InPtMg [No. 107]; BEEF-vdW (remark: doubtful: it includes the strain energy of another functional's geometry); formation energy -0.49 eV/atom
Mn4GeS8 [No. 216]; r2SCAN+rVV10 (remark: doubtful: it includes the strain energy of another functional's geometry); formation energy -0.82 eV/atom